Computed values

* one vanadium atom on an unsupported InSe monolayer with one selenium vacancy on the upper side, at the transition state for passing through: r2SCAN+rVV10 ΔE$_{def}$(sheet) 2.15 eV
* InGaZnO$_{4}$ (amorphous, low density, 5.24 g/cm³), O vacancy (charge +1; the missing O was bonded to 1 In and 2 Zn; nearest metals Zn at 2.1 Å, Zn at 2.2 Å, In at 2.2 Å, Zn at 3.5 Å and In at 5.0 Å): LAK on r2SCAN geometries (remark: not checked against measurements; a learned potential made the glass; this form is never the stable one in HSE06) square root of the second central moment of the full EPR spectrum due to In, Ga and H hyperfine interactions 384.5 mT, standard deviation of the complete electron paramagnetic resonance line shape from hyperfine coupling to all indium, gallium and hydrogen nuclei but the single largest contributor 31.3 mT, unpaired-spin participation ratio relative to the cell size (about 170 atoms) 0.046
* bond cleavage in adsorbed SiI$_{2}$N(C(CH$_{3}$)(NCH(CH$_{3}$)$_{2}$))(CH(CH$_{3}$)$_{2}$) yielding the adsorbates iPr-amd and SiI$_{2}$ on silicon-terminated CoSi$_{2}$(111), iPr-amd: N,N'-diisopropylacetamidinate: harmonic transition-state theory on rev-vdW-DF2 (remark: this method missed its lab check on barriers) lg(k$_{fwd}$/s⁻¹) at 200 °C 4.2, lg(k$_{fwd}$/s⁻¹) at 300 °C 5.7, lg(k$_{fwd}$/s⁻¹) at 400 °C 6.8, log10 of the reverse rate constant in s⁻¹ at 300 °C, per site at unit coverages 3.7
* gaseous IrMeCl⁺, triplet, cation of: chloro(methyl)iridium: r2SCAN-D4//ωB97X-D3(BJ) (remark: the singlet is spin-contaminated, so the true gap is probably about twice this) E$_{el}$(S = 0) − E$_{el}$(S = 1) 0.30 eV